formula & space group & case & method & remark & result \\
\hline
Sr$_{3}$HfTi$_{2}$O$_{9}$ & P4/mmm & - & r2SCAN0 & - & calculated E$_{g}$ 4.26 eV \\
h-BN & P63/mmc & -2% uniaxial strain along [11-20] & rev-vdW-DF2 & - & effective mass of electrons 0.53 m₀ \\
InGaO$_{3}$ & Pnma & - & DFT (PBE) & doubtful: it includes the strain energy of another functional's geometry & ΔH$_{f}$ -1.70 eV atom⁻¹ \\
HfZr$_{4}$N$_{5}$ & R$\bar{3}$m & -1.5% uniaxial deformation along [0001] & DFT (PBE) & - & a 3.252 Å; cell parameter along the c axis 39.22 Å; mass per unit volume 8.505 g cm⁻³; mean distance to the closest neighbouring atom 2.278 Å; shortest bond length from Hf to its first coordination sphere 2.256 Å; d$_{max}$ from Hf to its first coordination shell 2.256 Å \\
CaAgO2 & Cmme & -1.2% uniaxial strain along [001] & MACE-MPA-0 (machine-learned potential) & - & average volume per atom 13.7 A^3/atom \\
Al3P2As & P3m1 & -0.8% biaxial strain in the (0001) plane & DFT (PBEsol) & without LO-TO splitting & highest Γ-point phonon frequency 437 cm-1 \\
CoNiSi$_{4}$ & P4/mmm & - & DFT (PBEsol) & without LO-TO splitting & highest Γ-point phonon frequency 432 cm-1 \\
BaSb$_{2}$ & P2$_{1}$/m & - & DFT (PBEsol) & - & a 5.179 Å; b-axis length 4.385 Å; cell parameter along the c axis 9.121 Å; mass per unit volume 6.237 g cm⁻³; mean distance to the closest neighbouring atom 3.106 Å; angle β between the conventional lattice vectors a and c 101.8 ° \\